Computed values

At the r2SCAN level, bcc Mo Σ5 (210)[001] symmetrical tilt grain boundary with H impurity (one segregated atom for every 0.89 nm² of boundary) (remark: not checked against measurements) shows a free-surface segregation energy from an interstitial site in bulk Mo (negative if bound) (solute left where the cleavage finds it) of -1.45 eV.
According to r2SCAN, C at the coincidence-site interface joining Mo(001) to TiN(001) (solute coverage 1 atom per 0.79 nm², 8:9 coincidence cell, 45° rotation, TiN strained -0.7% and -0.7%) (remark: not checked against measurements; an idealized interface, with no sites tried inside the TiN) has a free-surface segregation energy from an interstitial site in bulk Mo (negative if bound) (solute on the Mo fracture surface) of -2.78 eV.